formula  symmetry  case  method  remark  result
PdNiGe2  Pmc21  (010) facet, film 18.0 angstroms in thickness  DFT (PBEsol)  -  mean density of states in a window of roughly ±0.2 eV centred on E_F 0.429 states/eV per atom
2H-TaS2  P63/mmc  sheet, 4 layers  DFT (PBE)  -  theoretical electronic band gap 0.0 eV
Cd2ZnTe3  P3m1  (11-20) surface, 9.2 Å film  PW91  -  EA 3.9 eV
Ir2Cu  I4/mcm  (101) facet, film 7.1 angstroms in thickness  DFT (PBEsol)  -  specific surface energy 1.5 J/m2
Ti3Ni3GeSi2  P-6  -  DFT (PBE)  -  mean atomic volume 13 Å^3/atom
W6Mo  C2/m  (110) facet, film 4.3 angstroms in thickness  revPBE  doubtful: it includes the strain energy of another functional's geometry  specific surface energy 3.4 J/m2
GeHfSiO6  P2  -  SevenNet-l3i5 (machine-learned potential)  doubtful: the cell and its end members may not have kept one structure  enthalpy of mixing ΔH_mix from the C222 end members GeSi2O6 and GeHf2O6 -1.706 meV/atom
SrTaNb2C6  Cm  -  DFT (PBEsol)  doubtful: it includes the strain energy of another functional's geometry  E_form 0.1 eV atom⁻¹
2H-MoTe2  -  neutral vacancy on the Mo sublattice (VMo), molybdenum-rich, 24 atoms/cell  rev-vdW-DF2  -  E_form 3.0 eV
TaNb4N5  I4/m  -  PET-MAD-S 1.6 (machine-learned potential)  -  c44 65.69 GPa
FeGa3  P42/mnm  substitutional Ge impurity at the Ga site (GeGa) (3-fold site), with 4.17% germanium  DFT (PBEsol)  doubtful: the moment doesn't fit the electron count, so bands are partly filled on this k-mesh  net spin magnetisation per cell 0.852 μB; largest atomic spin magnetic moment 0.270 μB
Ti2CO2  I-4m2  substitutional N impurity at the C site (NC), 1 out of 5  PBE+D3(BJ)  -  substitution energy E_sub -2.7 eV